Simulation summary

formula  space group  method  result
Ta₅Zn₁₈  C2/m, No. 12  r²SCAN  formation energy -0.03 eV per atom
CsCrF₃  P4/mmm, No. 123  r2SCAN+U  volume 16.1 Å³ per atom